First-principles data

Ag3PO4 [R3c], As substituting for P, 1 in 8
functional: DFT (r2SCAN)
ΔE_sub: 3.81 eV

Y2ZnAl [Amm2, orthorhombic], cadmium at the zinc position (Cd_{Zn}), 1/6 substitution
functional: r2SCAN+SOC
remark: doubtful: it includes the strain energy of another functional's geometry
ΔE_sub: 0.11 eV

D024 TiPd3 [P63/mmc, hexagonal]
functional: DFT (r2SCAN)
a: 5.508 angstrom
c-axis length: 8.985 angstrom
observed: a = 5.48, c = 8.96 Å (D0_24)

CdI2-type silicon disulfide, niobium at the silicon position (Nb_{Si}), 1/9 substitution
functional: optPBE-vdW
net spin magnetization integrated over the cell: 0.994 μ_B
maximum spin magnetic moment on a single atom: 0.477 μ_B

ordered Mg0.4Zn0.6Se [I-4m2, tetragonal]
functional: PET-MAD-S 1.6 (machine-learned potential)
arithmetic mean of the Voigt and Reuss shear moduli: 23.84 GPa
polycrystalline Young's modulus (Hill): 62.51 GPa
single-crystal elastic constant C11: 93.94 GPa
single-crystal elastic constant C12: 25.14 GPa
single-crystal elastic constant C13: 45.35 GPa
single-crystal elastic constant C33: 76.63 GPa

La3Ir4P4 [Immm, orthorhombic], neutral lanthanum vacancy defect (Vac_{La}) (14-fold site), 33-atom cell, chemical potentials of the pure elements
functional: hybrid DFT (HSE06)
remark: doubtful: it includes the strain energy of another functional's geometry
energy of formation: 5.27 eV

In7GaP7Sb [Cm, monoclinic], neutral gallium antisite on the indium site (Ga_{In}) (site 4 of 7), periodic cell with 32 atoms
functional: DFT (r2SCAN)
mean outward NN displacement Δr around the defect: -0.132 angstrom
maximum atomic displacement in the host lattice: 0.159 angstrom

PdIn, slab cut parallel to the (001) plane, approximately 10 Å thick
functional: GAM
N(E) within ~0.2 eV of EF: 0.345 states/eV per atom

LaGa2SiGe [P3m1, trigonal]
functional: vdW-DF-C09
theoretical Eg: 0.00 eV

Tl2TaSBr5 [I4mm, tetragonal]
functional: DFT (PBEsol)
theoretical Eg: 1.42 eV

HgGeSe [P3m1], (11-20) surface, 5.9 Å film
functional: DFT (r2SCAN)
VBM depth below vacuum: 4.42 eV

TiAl8 [I4/mmm], (001) surface, 5.8 Å film
functional: DFT (r2SCAN)
workfunction: 4.31 eV

nickel digermanide (NiGe2) [Fm-3m, cubic], (311) facet, film 8.5 angstroms in thickness
functional: GAM
remark: doubtful: it includes the strain energy of another functional's geometry
E_surf: 0.74 J/m²

YLuO3 [Cm, monoclinic], titanium at the lutetium position (Ti_{Lu}) (site 2 of 3), 1/6 substitution
functional: hybrid DFT (HSE06)
a: 13.80 angstrom
lattice parameter b: 3.424 angstrom
c-axis length: 8.428 angstrom
mean dopant-site bond length (CN = 6): 2.157 angstrom
change in cell volume per atom: -1.608 %

Tb2BiO2 [I4/mmm], (100) surface, 7.7 Å film
functional: DFT (PBEsol)
magnetization M: 2.39 μB/atom

Sc3HfCu2 [P4/mmm], neutral Cu vacancy, 24-atom cell, from the pure elements
functional: DFT (PBEsol)
energy of formation: 1.21 eV

LaIr2Al3 [Cmcm], neutral Al-on-Ir antisite, 24-atom cell, from the pure elements
functional: DFT (PBEsol)
energy of formation: 1.45 eV

In3P2As [P-4m2, tetragonal], tin at the indium position (Sn_{In}) (site 2 of 3), 1/24 substitution
functional: MACE-MPA-0 (machine-learned potential)
ΔE_sub: 0.74 eV

ordered Ta0.5Nb1.5C(100) surface [Pmn21, orthorhombic], film 4.6 angstroms in thickness
functional: DFT (r2SCAN)
mean nearest-neighbour distance: 2.100 angstrom
z_max − z_min of the slab's atomic positions: 3.092 angstrom
minimum atomic pair distance r_min: 2.051 angstrom

Cs5AuAs2 [R-3m]
functional: DFT (r2SCAN)
bulk modulus K: 17 GPa

lapieite (CuNiSbS3)
functional: DFT (r2SCAN)
formation energy: -0.41 eV/atom

Mg3Pd5AuZn3 [Imm2, orthorhombic]
functional: DFT (r2SCAN)
atomic volume: 15.0 A^3/atom

Zr3InC [Pm-3m, cubic]
functional: DFT-LDA
formation energy: -0.62 eV/atom

cubic tantalum monocarbide, silver at the tantalum position (Ag_{Ta}), 1/27 substitution
functional: DFT (PBEsol)
ΔE_sub: 5.82 eV

W3VS7Se [P3m1, trigonal], neutral sulfur vacancy defect (Va_{S}) (site 6 of 7), 36-atom cell, chemical potentials of the pure elements
functional: rVV10
energy of formation: 3.18 eV

A15 Ta3Au [Pm-3n], Cr substituting for Au, 1 in 8
functional: r2SCAN+rVV10
ΔE_sub: -0.20 eV

rhombohedral boron nitride, neutral native boron interstitial (B_{i}), supercell of 64 atoms, under boron-rich conditions
functional: DFT (r2SCAN)
remark: doubtful: it includes the strain energy of another functional's geometry
energy of formation: 6.17 eV

RuCo2Al(110) surface [Fm-3m, cubic], film 4.1 angstroms in thickness
functional: PBEsol+DMFT
largest lasting magnetic moment of any d shell in the paramagnetic regime: 0.763 μ_B
largest instantaneous d-shell moment m_inst: 1.586 μ_B
m*/m_band: 2.132

Ca3IrSn3 [P-1, triclinic]
functional: hybrid DFT (HSE06)
N(E) within ~0.4 eV of EF: 0.338 states/eV per atom

indium tantalate (InTaO4) [Pnc2, orthorhombic], neutral native oxygen interstitial (O_{i}), periodic cell with 24 atoms
functional: DFT (PBEsol)
theoretical maximum bandgap in the neighbourhood of the Fermi energy: 3.060 eV
theoretical E_LUMO − E_HOMO: 3.060 eV

SrMg4In8 [C2/m, monoclinic], neutral native magnesium interstitial (Mg_{i}), periodic cell with 26 atoms
functional: r2SCAN+rVV10
N(E) within ~0.4 eV of EF: 0.401 states/eV per atom

Hf2ZrTaS8 [C2/m, monoclinic]
functional: r2SCAN+D3(BJ)-ATM
N(E) within ~0.4 eV of EF: 0.306 states/eV per atom